According to r2SCAN, Sr2ScGaO5 (space group Cmc21) has a hole effective mass along the c axis of 1.5 m_e, a m_h* (∥ a) of 4.2 m_e and a hole mass along the b-axis of 7.5 m_e.

According to r2SCAN, orthorhombic ScNiAl4 (space group Pmma) has a reflectivity for light of wavelength 450 nm of 60 %, a reflectivity for light of wavelength 550 nm of 62 %, a reflectivity for light of wavelength 633 nm of 63 % and a reflectivity for light of wavelength 650 nm of 63 %.

At the r2SCAN level, Mg2Rh9Ir (space group P4/mmm) shows a Re(ε) at 633 nm of -29 and an imaginary dielectric function ε_2(633 nm) of 31.

According to HSE06, Fr2LaAgBr6 (space group Fm-3m) has a calculated E_g^dir of 4.97 eV, a calculated band gap including spin-orbit coupling of 4.45 eV and a calculated spin-orbit-corrected direct band-gap energy of 4.87 eV.

According to r2SCAN, orthorhombic ZrNb3 (space group Immm) has a Nb–Nb nearest-neighbor distance of 2.78 Å and a d_NN(Zr–Nb) of 2.96 Å.

According to r2SCAN, Sr3AcRhO6 (space group R-3c) has an energy above hull (E_hull) of 36 meV/atom, a cohesive energy of 5.52 eV per atom, a density of 6.83 g/cc and a SOC-corrected formation energy of -2.669 eV per atom.

According to r2SCAN, monoclinic La2ZnGa2 (space group C2/m) has an average atomic basin volume of lanthanum from Bader analysis of 25.4 Å³, an average atomic basin volume of zinc from Bader analysis of 20.4 Å³ and an average atomic basin volume of gallium from Bader analysis of 26.0 Å³.

According to r2SCAN, tetragonal Sr2CuTe2F2 (space group P-4m2) has a magnitude of C_Q(Cu) of 13.3 MHz, a maximum copper nuclear quadrupole resonance (NQR) frequency of 6.64 MHz, an EFG tensor eigenvalue V_zz for Te of -18.3 ×10²¹ V/m² and an EFG asymmetry (Te) of 0.63.

At the r2SCAN level, CaY4In5 (space group P4/mmm) shows an interband ε_2 at 3 eV of 11 and an interband ε_2 at 5 eV of 5.2.

At the r2SCAN+U level, trigonal KCaPuBr6 (space group P-31c) shows a net magnetization of 0.56 μB per atom.

According to r2SCAN, monoclinic Mo3Al2GeSi3 (space group C2) has a CIELAB lightness L* of 74, a CIE a* of 1, a color parameter b* of 0.00 and a CIELAB chroma of 1.

According to r2SCAN, monoclinic RhPtBi2 (space group Pm) has an enthalpy of formation of -0.14 eV per atom.

According to r2SCAN, monoclinic Ti6Ga5Al (space group C2/m) has a 3d-projected local density of states at the Fermi level per eV per titanium atom of 1.05, a 4s-projected local density of states at the Fermi level per eV per gallium atom of 0.008, a 4p-projected local density of states at the Fermi level per eV per gallium atom of 0.15 and a 3p-projected local density of states at the Fermi level per eV per aluminum atom of 0.13.

At the r2SCAN+rVV10 level, tetragonal Tl2SnCl2F2 (space group I4/mmm) shows an average atomic basin volume of thallium from Bader analysis of 30.1 Å³, an average atomic basin volume of tin from Bader analysis of 18.8 Å³, an average atomic basin volume of chlorine from Bader analysis of 31.5 Å³ and an average atomic basin volume of fluorine from Bader analysis of 15.4 Å³.

According to r2SCAN+rVV10, SmSI-type HfNCl has a hafnium 5d occupation number per atom of 2.0, an occupied Hf 5d band centre relative to the VBM of -3.38 eV, a nitrogen 2p occupation number per atom of 4.2, an occupied N 2p band centre relative to the VBM of -2.59 eV, a chlorine 3p occupation number per atom of 5.4 and an occupied Cl 3p band centre relative to the VBM of -3.11 eV.

At the r2SCAN level, monoclinic AgVF6 (space group C2/m) shows an effective mass m_n* for electrons 7° away from the a axis of 6.7 m_e, an effective electron mass in the b direction of 7.0 m_e and a conduction-band effective mass at 7° from the normal to the (001) plane of 34 m_e.